Density: calculated and measured

### antifluorite K2ReBr6
| source | value | notes |
|---|---|---|
| r2SCAN | 4.33 g/cm³ | calculated |
| HSE06+D3 | 4.63 g/cm³ | calculated |
| r2SCAN+rVV10 | 4.51 g/cm³ | calculated |
| lab | 4.4 g/cm³ | J1_1 type, X-ray density |

### orthorhombic beta-LiAlO2
| source | value | notes |
|---|---|---|
| r2SCAN | 2.72 g/cm³ | calculated |
| HSE06 | 2.718 g/cm³ | calculated |
| PBE | 2.63 g/cm³ | calculated |
| lab | 2.685 g/cm³ | β, orthorhombic |

### ZnI2 (R-3m)
| source | value | notes |
|---|---|---|
| rev-vdW-DF2 | 5.499 g/cm³ | calculated |
| lab | 4.736 g/cm³ | trigonal R-3m |
| lab | 4.696 g/cm³ | CdCl2 type |

### ZrB12 (Fm-3m)
| source | value | notes |
|---|---|---|
| PBEsol | 3.67 g/cm³ | calculated |
| PBE | 3.62 g/cm³ | calculated |
| r2SCAN | 3.63 g/cm³ | calculated |
| lab | 3.63 g/cm³ | D2f (UB12 type), X-ray density |
| lab | 3.611 g/cm³ | UB12 type, powder, X-ray density |
| lab | 3.6 g/cm³ | - |

### PuB12 (Fm-3m)
| source | value | notes |
|---|---|---|
| PBEsol | 6.085 g/cm³ | calculated |
| r2SCAN | 5.94 g/cm³ | calculated |
| lab | 5.842 g/cm³ | fcc |

### Pd3B (Pnma)
| source | value | notes |
|---|---|---|
| r2SCAN | 10.78 g/cm³ | calculated |
| PBEsol | 11.04 g/cm³ | calculated |
| PBE | 10.56 g/cm³ | calculated |
| lab | 10.925 g/cm³ | X-ray |

### Ti2CS MAX phase
| source | value | notes |
|---|---|---|
| r2SCAN | 4.66 g/cm³ | calculated |
| PBE | 4.637 g/cm³ | calculated |
| PBEsol | 4.801 g/cm³ | calculated |
| lab | 4.62 g/cm³ | 211 MAX phase |

### InO(OH) (Pmn21)
| source | value | notes |
|---|---|---|
| LDA | 6.389 g/cm³ | calculated |
| HSE06 | 6.12 g/cm³ | calculated |
| r2SCAN | 6.12 g/cm³ | calculated |
| lab | 6.25 g/cm³ | X-ray density |

### Rb2S5 (P212121)
| source | value | notes |
|---|---|---|
| r2SCAN+rVV10 | 2.83 g/cm³ | calculated |
| r2SCAN | 2.68 g/cm³ | calculated |
| lab | 2.618 g/cm³ | orthorhombic |
| lab | 2.62 g/cm³ | 288 K |
| lab | 2.67 g/cm³ | - |
| lab | 2.628 g/cm³ | 288 K |

### pyrochlore Sc2Si2O7 (Fd-3m)
| source | value | notes |
|---|---|---|
| r2SCAN | 4.28 g/cm³ | calculated |
| HSE06 | 4.304 g/cm³ | calculated |
| r2SCAN+rVV10 | 4.3 g/cm³ | calculated |
| lab | 4.28 g/cm³ | pyrochlore |

### KMgBO3 (P213)
| source | value | notes |
|---|---|---|
| r2SCAN | 2.57 g/cm³ | calculated |
| HSE06 | 2.54 g/cm³ | calculated |
| HSEsol | 2.62 g/cm³ | calculated |
| lab | 2.543 g/cm³ | powder, X-ray density, X-ray diffraction |

### K2LiBO3 (C2)
| source | value | notes |
|---|---|---|
| r2SCAN | 2.53 g/cm³ | calculated |
| PBE | 2.42 g/cm³ | calculated |
| HSE06 | 2.49 g/cm³ | calculated |
| lab | 2.5 g/cm³ | single crystal, calculated from the measured cell, X-ray diffraction |
| lab | 2.42 g/cm³ | single crystal, directly measured density |

### litharge (PbO)
| source | value | notes |
|---|---|---|
| r2SCAN+D3(BJ) | 9.244 g/cm³ | calculated |
| rVV10 | 9.626 g/cm³ | calculated |
| vdW-DF-cx | 9.34 g/cm³ | calculated |
| lab | 9.355 g/cm³ | tetragonal |
| lab | 9.3 g/cm³ | litharge (tetragonal) |
| lab | 9.334 g/cm³ | litharge, tetragonal, X-ray |
| lab | 9.14 g/cm³ | litharge, printed as specific gravity |

### Eu3Al2As4 (C2/c)
| source | value | notes |
|---|---|---|
| r2SCAN+rVV10 | 5.91 g/cm³ | calculated |
| lab | 5.718 g/cm³ | monoclinic, single crystal, 200 K, from X-ray cell |

### VS (P63/mmc)
| source | value | notes |
|---|---|---|
| r2SCAN | 4.4 g/cm³ | calculated |
| r2SCAN+rVV10 | 4.46 g/cm³ | calculated |
| lab | 4.89 g/cm³ | hexagonal, theoretical density |

### gaspéite (NiCO3)
| source | value | notes |
|---|---|---|
| PBEsol | 4.508 g/cm³ | calculated |
| r2SCAN | 4.42 g/cm³ | calculated |
| PBE | 4.27 g/cm³ | calculated |
| lab | 4.388 g/cm³ | gaspeite |
| lab | 4.389 g/cm³ | rhombohedral |
| lab | 4.3886 g/cm³ | X-ray density |
| lab | 4.39 g/cm³ | 298 K |